[r2SCAN+rVV10] α-quartz SiO2(0001) with a surface F density of 9.7 nm⁻², etch step (*O)SiF3 + CF4(g) → *OCF3 + SiF4(g) (CF4 breaking the last Si-O back bond; once the site has reacted with 1 HF), cell area 1.44 nm²: ZPE correction to Ea (adsorbed state → TS) = 0.01 eV, ΔE_ZPE of the transition state vs. separated reactants = 0.02 eV, zero-point energy term in the adsorption energy of the pre-reaction complex = 0.01 eV, vibrational zero-point energy of the separated products relative to that of the separated reactants = -0.01 eV
[r2SCAN+rVV10] clean AlN(0001) (2×2) Al-adatom surface, reaction AsH3(g) → AsH2* + H* (dissociative adsorption; AsH2 goes to the Al rest atom and H to the Al adatom) at an adatom and the nearest rest atom (bare Al and bare Al), cell area 1.00 nm²: ΔZPE (adsorbed reactants → transition state) = -0.11 eV, change in zero-point energy from the separated reactants to the transition state = -0.03 eV, ZPE(adsorbed pre-reaction complex) − ZPE(separated reactants) = 0.08 eV
[r2SCAN+rVV10] (0001) surface of fluorinated α-Al2O3, 10.2 F atoms/nm², ligand transfer F* + AlCl2(CH3) → Cl* + AlFCl(CH3), which hands Cl to a top Al atom (originally bonded to 2 O and 2 F), 1.37 nm² supercell (remark: the starting site has a lower form): ΔZPE of activation from the adsorbed state = -0.01 eV, ZPVE correction to the saddle-point energy relative to isolated reactants = 0.03 eV, zero-point energy change upon adsorption prior to reaction = 0.03 eV, difference in zero-point vibrational energy between the separated products and the separated reactants = 0.00 eV
[r2SCAN+rVV10] hydrogen-passivated Si(100)-2×1 surface with one H bonded to each dimer Si atom, reaction Si-H* + InCl3 → Si-InCl2* + HCl (ligand exchange on a hydrogen-ended surface), cell area 1.18 nm² (remark: other bonds change too): ΔZPE (adsorbed reactants → transition state) = -0.11 eV, change in zero-point energy from the separated reactants to the transition state = -0.10 eV, vibrational zero-point energy of the separated products relative to the separated reactants = -0.04 eV
[r2SCAN+rVV10] adsorbate-free monoclinic WO3(001), reaction InMe3 → InMe2* + Me* (dissociative adsorption), 1.08 nm² supercell (remark: the saddle covers only a later part of the step): ZPVE correction to the barrier height, referenced to the path's starting point = -0.02 eV, ΔE_ZPE of the TS with respect to the separated reactants = 0.04 eV